Calculated properties

- monoclinic VCu2LiSe2S2 in P2, no. 3: HSE06 hybrid DFT E_form -0.84 eV/atom
- β-Nb2C in P-31m, no. 162: MS-PBEl E_form -0.54 eV/atom; vs experimental value: Nb2C (α, orthorhombic): formation enthalpy -191.5 kJ/mol, or -0.6616 eV/atom